## Na$_4$Ni$_2$O$_5$ (space group C2)
r²SCAN results
E$_{form}$: -1.26 eV atom⁻¹

## Ca$_2$MnO$_2$(OH)$_3$ (space group P$\bar{1}$)
HSE results
calculated band-gap energy: 4.26 eV

## chalcopyrite BeGeAs$_2$
HSE results
calculated lowest direct bandgap: 1.69 eV
crystal density: 4.87 g/cm3

## LiCu3SiS4 (space group P-43m)
r²SCAN results
average volume per atom: 16.1 A^3/atom

## Li$_4$BeN$_2$ (space group R$\bar{3}$m)
the RPA on formation and cohesion (on PBEsol's orbitals) results
RPA formation energy: -0.67 eV atom⁻¹
RPA atomization energy per atom: 3.34 eV atom⁻¹

## LiCuFeF6 (space group Pc)
r²SCAN+U results
net magnetic moment μ: 0.44 μB/atom

## dibromogermane (space group P1)
r²SCAN+D4 results
average volume per atom: 24.6 A^3/atom

## Ti2MnSi6 (space group C222)
r²SCAN results
shear modulus G: 124.2 GPa
E: 286 GPa

## Cs$_4$AuI$_3$ (space group Pm$\bar{3}$m)
GGA-PBE results
net magnetic moment μ: 0.00 μB/atom

## Rb$_2$CuAuBr$_6$ (space group P2$_1$/c)
HSEsol results
calculated band-gap energy: 1.46 eV

## LiEuAlO$_3$ (space group Cc)
r²SCAN results
calculated lowest direct bandgap: 0.52 eV

## Mo$_2$OBr$_4$ (space group C2/m)
r²SCAN+U+rVV10 results
net magnetic moment μ: 0.00 μB/atom

## MnRh$_2$Bi (space group Fm$\bar{3}$m)
r²SCAN results
E$_{form}$: -0.20 eV atom⁻¹

## ZrTlGeTe (space group P4/nmm)
r²SCAN results
average volume per atom: 24.5 A^3/atom

## Na$_5$AuSb$_2$ (space group R$\bar{3}$m)
r²SCAN+rVV10, harmonic results
lowest Γ-point optical phonon frequency (r2SCAN, negative if imaginary): 37 cm^-1
r2SCAN wavenumber of the highest optical mode at Γ excluding the non-analytical term: 198 cm^-1
lowest cell-doubling phonon frequency (r2SCAN, negative if imaginary): 9 cm^-1
frequency of the leading phonon instability in r²SCAN (negative, 0 if no mode is unstable): 0 cm^-1
highest lattice vibrational frequency from the r2SCAN meta-GGA: 213 cm^-1
avg. phonon freq. (DFT, r2SCAN): 116 cm^-1

## BaSr$_2$Cu$_3$P$_3$ (space group P$\bar{6}$2m)
r²SCAN+rVV10 results
E$_{form}$: -0.92 eV atom⁻¹

## BaSrMn$_2$As$_4$ (space group Amm2)
r²SCAN results
E$_{form}$: -0.96 eV atom⁻¹

## Fe$_7$Al (space group Im$\bar{3}$m), transition: Curie
PBE force theorem, Monte Carlo results
magnetic ordering temperature T$_C$ (force theorem): 1305 K

## TaWRe (space group P4mm)
r²SCAN results
E$_{form}$: -0.32 eV atom⁻¹

## SrNiRuO$_6$ (space group P312)
r²SCAN+U results
site magnetic moment (max.): 0.96 μB
saturation magnetic polarisation J$_s$: 0.20 T
min(E$_{non}$-FM) − E$_{FM}$: 8 meV per magnetic atom

## CaHfF6 (space group P-31c)
r²SCAN results
net magnetic moment μ: 0.00 μB/atom

## YMnAl (space group Amm2)
r²SCAN results
average volume per atom: 20.1 A^3/atom

## NiIn$_3$ (space group P4$_2$/mnm)
r²SCAN results
E$_{form}$: -0.10 eV atom⁻¹

## ordered MnAs$_{0.5}$P$_{0.5}$ (space group Pmmn)
r²SCAN results
net magnetic moment μ: 0.00 μB/atom

## calcium nitride (space group C2/m)
r²SCAN results
average volume per atom: 17.1 A^3/atom

## RbTlSe (space group P$\bar{4}$3m)
r²SCAN+rVV10 results
crystal density: 5.93 g/cm3
ΔE vs. competing phases: 69 meV per atom
atomization energy per atom: 2.78 eV atom⁻¹

## Cs3NiCoO5 (space group P3m1)
r²SCAN results
E$_{form}$: -1.34 eV atom⁻¹

## Ca$_{15}$Sc$_2$P$_3$ (space group R$\bar{3}$m)
r²SCAN results
E$_{form}$: -0.47 eV atom⁻¹

## W2FeCoSi2 (space group Ama2)
r²SCAN results
shear modulus G: 149.9 GPa
E: 378 GPa

## ThNi$_2$Be$_2$ (space group I4/mmm)
r²SCAN results
average volume per atom: 14.1 A^3/atom

## Pb$_4$CuO$_5$ (space group P4)
r²SCAN+rVV10 results
E$_{form}$: -1.08 eV atom⁻¹

## Sb$_3$O$_4$Cl (space group P2/c)
GGA-PBE results
calculated band-gap energy: 2.74 eV